Task: estimate the transition-state theory on ωB97M-V//r2SCAN+rVV10 result for trihydrido(trimethylamine)aluminium adsorbed on methylated amorphous SiO2 with 2.8 × 10¹⁴ Si-CH3/cm² and 1.4 × 10¹⁴ OH/cm² (SiOCH model) (slab cell with a surface area of 1.45 nm²) (remark: not checked against measurements; one patch of a glass that a learned potential made; the slab may have a lower form).
Answer: Arrhenius E_des for intact molecular desorption at 250 °C 0.68 eV, log10 of the rate constant for non-dissociative desorption in s⁻¹ at 150 °C 8.3, log10 of the rate constant for non-dissociative desorption in s⁻¹ at 250 °C 9.9, log10 of the rate constant for non-dissociative desorption in s⁻¹ at 350 °C 10.9 and log10 of the rate constant for non-dissociative desorption in s⁻¹ at 450 °C 11.7

Task: estimate the transition-state theory on HSE06-D3(BJ)//r2SCAN+rVV10 result for HfI4 adsorbed on a full inhibitor layer of trimethoxy(propyl)silane (bound by Si(nPr)(OMe)3 + H* → SiC5H13O2* + CH4O; 2.5 per nm²), less one molecule per cell, on amorphous HfO2 with 6.7 OH per nm² (1.19 nm² cell) (remark: not checked against measurements; one patch of a glass that a learned potential made; with estimated vibrations).
Answer: Arrhenius E_des for intact molecular desorption at 250 °C 1.88 eV, log10 of the rate constant for non-dissociative desorption in s⁻¹ at 150 °C -3.6, log10 of the rate constant for non-dissociative desorption in s⁻¹ at 250 °C 0.7 and log10 of the rate constant for non-dissociative desorption in s⁻¹ at 350 °C 3.6

Q: What does transition-state theory on rev-vdW-DF2//r2SCAN+rVV10 give for HfCl4 adsorbed on a full inhibitor layer of butanoic acid (bound by nPrCOOH → C4H7O* + O* + ½ H2; 4.0 per nm²) on bare W(110) (1.48 nm² cell) (remark: not checked against measurements; with estimated vibrations)?
A: The Arrhenius E_des for intact molecular desorption at 250 °C is 0.80 eV, the log10 of the rate constant for non-dissociative desorption in s⁻¹ at 150 °C is 8.2, the log10 of the rate constant for non-dissociative desorption in s⁻¹ at 250 °C is 10.1 and the log10 of the rate constant for non-dissociative desorption in s⁻¹ at 350 °C is 11.3.

Q: What does transition-state theory on optB88-vdW//r2SCAN+rVV10 give for MoCl5 adsorbed on a full inhibitor layer of benzenethiol (bound by PhSH + OH* → C6H5S* + H2O; 2.7 per nm²), less one molecule per cell, on amorphous Al2O3 surface bearing 7.2 OH groups per nm² (slab cell with a surface area of 1.11 nm²) (remark: not checked against measurements; one patch of a glass that a learned potential made; the slab has a lower form; with estimated vibrations)?
A: The Arrhenius E_des for intact molecular desorption at 400 °C is 1.74 eV, the log10 of the rate constant for non-dissociative desorption in s⁻¹ at 250 °C is 2.7, the log10 of the rate constant for non-dissociative desorption in s⁻¹ at 400 °C is 6.4 and the log10 of the rate constant for non-dissociative desorption in s⁻¹ at 550 °C is 8.8.